## LuScMn2Ru2Si4 [C222]
optB88-vdW results
electronic density of states near the Fermi level (within about 0.4 eV): 0.532 states/eV per atom
degree of spin polarisation around EF: -10.45 %
maximum local spin moment: 2.519 μ_B

## Ni4In3Sn3 [P2/m, #10], SL with (m, n) = (1, 1)
HISS results
electronic density of states near the Fermi level (within about 0.4 eV): 0.266 states/eV per atom

## MoS2 [R-3m, #166]
r2SCAN+D3(BJ) results
electronic density of states near the Fermi level (within about 0.4 eV): 0.437 states/eV per atom

## FeMoCoPt [P4/mmm, #123], SL with (m, n) = (2, 2)
WC results
electronic density of states near the Fermi level (within about 0.4 eV): 0.936 states/eV per atom
degree of spin polarisation around EF: -12.70 %
maximum local spin moment: 2.618 μ_B